First-principles data

compound  space group  functional  remark  result
Sr3Al2O6 (001) surface  P2_1/c, monoclinic  r2SCAN+rVV10  the crystal distorts in a learned potential  semilocal ionisation energy 3.93 eV; semilocal electron affinity 0.58 eV
matsubaraite (Sr4Ti5Si4O22)  C2/m, monoclinic  r2SCAN+U  -  density 4.10 g/cm³; energy above competing phases -6 meV/atom
Ti9O17  P-1, triclinic  r2SCAN+U  -  shear modulus 98 GPa; Young's modulus 254 GPa
SrMgP2O7 (10-4) surface  P2_1/c, monoclinic  DFT (r2SCAN)  -  surface energy 0.84 J/m²